First-principles data

Calculations on Si₆Ge₅C (No. 1) with SevenNet-l3i5 (machine-learned potential) (remark: doubtful: the cell and its end members may not have kept one structure) yield an energy of mixing ΔE_mix (reference states: SiGe and SiC, both in space group Cmc21) of 16.11 meV atom⁻¹.